SrCu2As2 in I4/mmm, (100) surface, 6.2 Å film by r2SCAN => mean distance to the nearest neighbour 2.546 Å, distance between the film's outermost nuclei 4.595 Å, shortest distance between two atoms 2.374 Å